[optB88-vdW//rev-vdW-DF2] MoO2F2* on Mo(110) (remark: the same calculation in rev-vdW-DF2 missed its lab check on binding energies): Gibbs free energy change on adsorption (harmonic) at 200 °C and 10 Pa = -2.71 eV, Gibbs free energy change on adsorption (harmonic) at 300 °C and 10 Pa = -2.43 eV, Gibbs free energy change on adsorption (harmonic) at 400 °C and 10 Pa = -2.16 eV